DFT results

Compound; Symmetry; Functional; Hole effective mass m_h* harmonically averaged over directions [m_0]
AlAsSe; P21/m; TM; 0.825